DFT results

1. NiCu2 in P-3m1, (01-11) surface, no spin: GGA-PBEsol E_surf 1.91 J/m²
2. ZnPdBa in P63/mmc, (10-13)-oriented surface: DFT-LDA E_surf 0.77 J/m²
3. L21 GaTiNi2, (211)-oriented surface, no spin: GGA-PBEsol E_surf 2.24 J/m²
4. ε-SnAg3, (100)-oriented surface: GGA-PBEsol E_surf 0.78 J/m²
5. CuPd2La in Pnma, (101)-oriented surface: r²SCAN E_surf 1.16 J/m²
6. Sc2RuRh in Fm-3m, (111) surface: r²SCAN E_surf 2.14 J/m²
7. antiperovskite CdNi3C in Pm-3m, (310)-oriented surface, no spin: r²SCAN E_surf 1.81 J/m²
8. La2GaN3 in C2/c, (11-1) surface: r²SCAN E_surf 1.20 J/m²
9. Ru2NbTi in Fm-3m, (110)-oriented surface: r2SCAN+rVV10 E_surf 2.49 J/m²
10. V2InO5 in Cmcm, (100)-oriented surface: r²SCAN E_surf 1.08 J/m²
11. AlTa3 in Cmcm, (110)-oriented surface: DFT-LDA E_surf 2.45 J/m²
12. BeZn3Se4 in P-43m, (211)-oriented surface: r²SCAN E_surf 0.66 J/m²
13. Bi8Zn3La4 in I-42m, (103)-oriented surface: r2SCAN+rVV10 E_surf 0.76 J/m²
14. spinel MgGa2O4 in Fd-3m, (310) surface: r²SCAN E_surf 1.44 J/m²
15. Ga2GeS in I-42d, (110)-oriented surface: r²SCAN E_surf 0.65 J/m²
16. SnAlAgS4 in I-4, (100)-oriented surface: r²SCAN (remark: perhaps lowered by a distortion) E_surf 0.51 J/m²